Computed values

| Compound | Symmetry | Case | Method | Remark | Average nearest-neighbor outward relaxation at the defect site [angstrom] | Maximum host-atom displacement Δr_max [angstrom] |
|---|---|---|---|---|---|---|
| famatinite Cu₃S₄Sb | #121 | neutral vacancy on the copper sublattice (VCu) (site 1 of 2), cell size N_atoms = 32 | r2SCAN | - | -0.044 | 0.074 |
| CN₂Ta₃ | #25 | neutral vacancy on the tantalum sublattice (VTa) (site 1 of 4), cell size N_atoms = 24 | r2SCAN | - | 0.160 | 0.270 |
| MgCr2O4 | I41/amd | neutral O vacancy, 28-atom cell | r2SCAN | - | -0.037 | 0.056 |
| Ge₂N₂O | #36 | neutral vacancy on the germanium sublattice (VGe), cell size N_atoms = 30 | PBE | - | 0.037 | 0.236 |
| Cd₃S₂Te₄Zn₃ | #156 | neutral tellurium on the sulfur site (TeS) (next to 4 Cd), cell size N_atoms = 36 | PBEsol | - | 0.220 | 0.311 |
| Fe₃Mo₃N | #227 | neutral vacancy on the iron sublattice (VFe) (12-fold site), cell size N_atoms = 28 | PBE | not the ground state; doubtful | -0.015 | 0.145 |
| Ag₂AlGaS₄ | #82 | neutral aluminum on the gallium site (AlGa), cell size N_atoms = 32 | r2SCAN | - | -0.027 | 0.034 |
| AlN₅Sc₄ | #12 | neutral vacancy on the scandium sublattice (VSc) (site 1 of 2), cell size N_atoms = 30 | r2SCAN | - | 0.133 | 0.218 |
| C₃MoSi₂ | #156 | neutral vacancy on the molybdenum sublattice (VMo) (site 1 of 2), cell size N_atoms = 48 | r2SCAN | - | 0.138 | 0.210 |
| MgS₃Zn₂ | #156 | neutral vacancy on the zinc sublattice (VZn) (site 2 of 2), in-plane biaxial strain of +1%, (0001) orientation (pseudocubic {111}), 24-atom simulation cell | LDA | - | -0.032 | 0.111 |
| InNi₂O₆Sb | #146 | neutral vacancy on the antimony sublattice (VSb), cell size N_atoms = 40 | PBE | not the ground state | 0.234 | 0.301 |
| CdHgSSe | #25 | neutral vacancy on the sulfur sublattice (VS), cell size N_atoms = 32 | PBEsol | - | -0.138 | 0.785 |
| Zn3SeTe2 | I-4m2 | neutral Se-on-Zn antisite (next to 4 Te), 30-atom cell | PBEsol | - | 0.173 | 0.298 |
| Al₂InO₆Sc | #146 | neutral vacancy on the aluminum sublattice (VAl) (site 1 of 2), cell size N_atoms = 40 | PBEsol | - | 0.219 | 0.259 |
| Ga3PAsSb | P3m1 | neutral Sb vacancy, 24-atom cell | PBEsol | - | -0.284 | 0.504 |
| BaCaNb₂O₆ | #38 | neutral vacancy on the oxygen sublattice (VO) (6-fold site), cell size N_atoms = 30 | PBE | - | -0.001 | 0.133 |
| Sc4Ir7Si6 | Im-3m | neutral Sc vacancy, 34-atom cell | r2SCAN | - | -0.051 | 0.094 |
| MAX-phase CGaMo₂ | - | neutral vacancy on the molybdenum sublattice (VMo), cell size N_atoms = 32 | PBEsol | - | -0.100 | 0.102 |
| Lu₂MnS₄ | #227 | neutral vacancy on the lutetium sublattice (VLu), cell size N_atoms = 28 | PBEsol | - | 0.110 | 0.160 |
| GaIn₃Se₄ | #156 | neutral vacancy on the indium sublattice (VIn) (site 2 of 3), cell size N_atoms = 32 | PBE+D3(BJ) | - | -0.407 | 1.679 |
| ThGaSi | I-4m2 | neutral Si-on-Ga antisite, 30-atom cell | r2SCAN | - | -0.021 | 0.058 |
| In3NPAs | P3m1 | neutral N vacancy, 24-atom cell | r2SCAN | - | 0.015 | 0.519 |
| Si₄TaTi₃ | #47 | neutral silicon on the tantalum site (SiTa), cell size N_atoms = 32 | PBEsol | - | -0.011 | 0.192 |
| Mg₅O₆Zn | #12 | neutral vacancy on the magnesium sublattice (VMg) (site 3 of 3), cell size N_atoms = 24 | PBE | - | 0.121 | 0.143 |
| Al₂PSb | #160 | neutral phosphorus on the aluminum site (PAl) (next to 1 P and 3 Sb), cell size N_atoms = 28 | PBEsol | - | 0.048 | 0.237 |
| cassiterite (tin dioxide) | - | neutral vacancy on the oxygen sublattice (VO), cell size N_atoms = 24 | PBE | - | -0.045 | 0.075 |
| Cd2HgZnSe4 | P3m1 | neutral Se vacancy (next to 1 Cd and 3 Hg), 32-atom cell | PBE | - | -0.099 | 1.129 |
| Ag₄BaSb₂ | #166 | neutral vacancy on the silver sublattice (VAg) (10-fold site), cell size N_atoms = 28 | PBEsol | - | -0.068 | 0.161 |
| Ge₃Si₂Sn | #156 | neutral tin on the germanium site (SnGe) (next to 1 Si and 3 Sn), cell size N_atoms = 24 | PBEsol | - | 0.124 | 0.181 |
| AsCl₂K₄Na₄P | #6 | neutral vacancy on the chlorine sublattice (VCl) (site 2 of 2), cell size N_atoms = 24 | PBEsol | - | 0.053 | 0.105 |
| Ge₂Si₅ | #8 | neutral vacancy on the germanium sublattice (VGe) (site 3 of 4), cell size N_atoms = 42 | PBE | - | -0.335 | 0.392 |
| Cu₂IN | #119 | neutral vacancy on the copper sublattice (VCu), cell size N_atoms = 36 | LDA | - | 0.041 | 0.206 |